crystal & symmetry & system & functional & calculated electronic band gap [eV] & measured \\
\hline
SnGePb4 & P3m1 & - & HSE06 & 0.00 & - \\
beta-silicon carbide & - & (111)-plane biaxial strain: +4.5%, cell clamped out of plane & GAM & 1.79 & unstrained SiC (β (cubic, 3C), F-43m): band gap = 2.3 eV \\